Simulation summary

Task: estimate the rSCAN result for RhSn2 (Fm-3m).
Answer: average DOS within approximately ±0.2 eV of the Fermi level 0.376 states/eV per atom and average Fermi velocity 8.594 10⁵ m/s

Q: What does SevenNet-l3i5 (machine-learned potential) give for AuScTe2 (I-42d) (remark: without LO-TO splitting)?
A: The ω_max(Γ) is 211 cm-1.

Q: What does HSE06 hybrid DFT give for Ba3InO4F (I4/mcm)?
A: The calculated bandgap energy is 4.7 eV.

Task: estimate the DFT-LDA result for Ga6As3P2Sb (Cm).
Answer: lowest photon energy hν with α ≥ 10 μm⁻¹ 1.356 eV, reflectance at 589 nm 44.55 %, optical constant n at 589 nm 4.408, extinction coefficient k at 589 nm 1.598, optical constant n at 193 nm 1.010 and extinction coefficient k at 193 nm 2.452

Task: estimate the DFT (PBEsol) result for Ba2LaIrO6 (C2/m).
Answer: atomic volume 15 Å^3/atom

Q: What does DFT (PBEsol) give for RbK4AgAs2 (R-3m) (remark: doubtful)?
A: The directional harmonic mean hole mass ⟨1/mh*⟩⁻¹ is 0.928 m₀.

Q: What does r2SCAN meta-GGA give for Sc2O3 (Pbca)?
A: The directional harmonic mean hole mass ⟨1/mh*⟩⁻¹ is 1.418 m₀.

Q: What does vdW-DF-C09 give for BaZn2Bi2 (P-3m1)?
A: The atomic volume is 30 Å^3/atom.

Q: What does HSE06+BSE give for tetragonal zircon bismuth vanadate (I4_1/amd)?
A: The Eb^exc of the direct-exciton ground state is 0.463 eV, the lowest bright exciton energy is 3.268 eV and the 589 nm refractive index with excitonic contributions included is 2.469.
When BiVO4 (phase not stated) is measured, the refractive index is 2.45 (at 670 nm, mean index).

Task: estimate the r2SCAN meta-GGA result for Mg2Zn2Se3Te (P3m1) (remark: without LO-TO splitting).
Answer: ω_max(Γ) 334 cm-1

Task: estimate the rigid-ion Morse (force field) result for ZnSnO3 (zinc metastannate) (P4/mbm) (remark: without LO-TO splitting).
Answer: ω_max(Γ) 889 cm-1

Task: estimate the r2SCAN+D3(BJ) result for C8H7Cl4N2O2 (P2_1/m) (at 4.5 gigapascals) (remark: doubtful: the cell may not be fully relaxed).
Answer: d_min(H–first shell) 1.013 Å

Task: estimate the HSE06+BSE result for scheelite-type barium tungstate (I4_1/a).
Answer: Eb^exc of the direct-exciton ground state 2.077 eV, lowest bright exciton energy 4.644 eV and 589 nm refractive index with excitonic contributions included 1.919
Experimentally, it has a refractive index of 1.84 (tetragonal, at 1064 nm).

Q: What does HSE06 hybrid DFT give for IrPtNi2Al4 (I4mm)?
A: The heat of formation is -0.9 eV atom⁻¹.

Task: estimate the r2SCAN meta-GGA result for WTiCrC3 (P-6m2) (P-6m2 order with 14% unlike pairs).
Answer: heat of formation -0.1 eV atom⁻¹

Q: What does r2SCAN meta-GGA give for CoNi12Li3 (P4/mmm)?
A: The bulk modulus B0 is 161 GPa.